Calculated properties

N at the asymmetric 52.2° grain boundary (3 -4 0)/(2 -11 10) (Σ75) in CsCl-type RuAl, lowest arrangement found, 3.0 solute atoms per nm² by DFT (r2SCAN) (remark: not checked against measurements; the solute changed the boundary's structure; a lower structure may exist) -> mean segregation energy E_seg per solute atom referenced to the lowest-energy site in bulk RuAl (negative = favorable) -0.72 eV